Computed values

r2SCAN+rVV10 gives an O atom (in ClMoO2; bonded to Mo, and to Hf of the surface; O-Mo 1.76 Å, O-surface Hf 2.29 Å) of the adsorbed product of the step MoO2Cl2 → MoO2Cl* + Cl* on clean (-111) face of HfO2 in the monoclinic phase (coverage 0.76 per nm²) (remark: the product may have lower forms) a height z (z = 0 at the top heavy atom of the adsorbate-free surface) of 0.7 Å. r2SCAN+rVV10 gives a Cl atom (bonded to Ta; Cl-Ta 2.25 Å) of intact adsorbed TaCl5 on amorphous SiO2 with 4.1 Si-CH3 per nm² (coverage 0.69 per nm²) (remark: one small patch, and a learned potential made the glass) a height z (z = 0 at the top heavy atom of the adsorbate-free surface) of 3.6 Å. r2SCAN+rVV10 predicts that a Cl atom (in BCl2; bonded to B; Cl-B 1.75 Å) of reacted BCl3 (split into BCl2 (on O) and Cl (on Al)) on a-Al2O3 (7.2 F/nm²) (coverage 0.90 per nm²) (remark: one small patch, and a learned potential made the glass; the surface is metastable, as it has a lower form; other products may be lower) has a height z (z = 0 at the top heavy atom of the adsorbate-free surface) of 2.3 Å. r2SCAN+rVV10 gives an F atom (bonded to Ta of the surface; F-surface Ta 1.88 Å) of reacted hexafluorobutadiene (split into C4F2 (on N and Ta) and 4 × F (on Ta)) on clean, distorted cubic TaN(100) surface (coverage 0.65 per nm²) (remark: the thin slab distorts; the surface is metastable, as it has a lower form; other products may be lower) a height z (z = 0 at the top heavy atom of the adsorbate-free surface) of 1.6 Å. r2SCAN+rVV10 gives a Cl atom (bonded to Nb; Cl-Nb 2.26 Å) of intact adsorbed NbCl5 on hydrogen-passivated Si(100)-2×1 surface with a single H on every dimer atom (coverage 0.85 per nm²) a height z (z = 0 at the top heavy atom of the adsorbate-free surface) of 5.4 Å. r2SCAN+rVV10 gives an Al atom (in AlCl3; bonded to 3 Cl, and to 2 Si and 2 Ti of the surface) of reacted AlCl3 (inserted into a surface bond) on pristine (001) facet of C54-type TiSi2 (coverage 0.64 per nm²) (remark: the thin slab distorts; the surface is metastable, as it has a lower form; other products may be lower) a height z (z = 0 at the top heavy atom of the adsorbate-free surface) of 1.3 Å. r2SCAN+rVV10 gives a Mo atom (bonded to 2 O and 2 Cl, and to 2 Cu of the surface) of intact adsorbed MoO2Cl2 on pristine Cu(111) (coverage 1.14 per nm²) (remark: partly dissociated, with a bond stretched by over 18%; at best metastable, as a reacted form is lower) a height z (z = 0 at the top heavy atom of the adsorbate-free surface) of 2.2 Å. r2SCAN+rVV10 gives a Ti atom (bonded to 4 I, and to 2 Ru and 2 Al of the surface) of intact adsorbed TiI4 on bare RuAl (110) substrate (coverage 1.00 per nm²) (remark: partly dissociated, with a bond stretched by over 18%; at best metastable, as a reacted form is lower) a height z (z = 0 at the top heavy atom of the adsorbate-free surface) of 2.0 Å.